Computed values

With r2SCAN, we obtain for Ni3Ga3Al (Ia-3d) a D_calc of 7.54 g/cm^3, a signed distance to the hull of all other phases (positive above) of 24 meV atom⁻¹, an E_coh per atom of 4.20 eV atom⁻¹ and a D(EF) of 0.38 per eV per atom.
With r2SCAN, we obtain for La4Mn3O12 (Cmce) a D_calc of 6.65 g/cm^3, a signed distance to the hull of all other phases (positive above) of 76 meV atom⁻¹ and an E_coh per atom of 6.07 eV atom⁻¹.